Calculated properties

Compound & Space group & Case & Functional & r2SCAN molecular adsorption energy of CH$_{4}$ [eV] \\
\hline
La3IrCl3 & I4132 & (110) surface & r2SCAN & -0.22 \\
(110)-oriented Mn$_{7}$O$_{12}$Y surface & Im-3 & - & r2SCAN & -0.15 \\
(010)-oriented IrTi$_{5}$ surface & Cmmm & - & r2SCAN & -0.14 \\
(010)-oriented AlAs$_{2}$Na$_{3}$ surface & Ibam & - & r2SCAN & -0.11 \\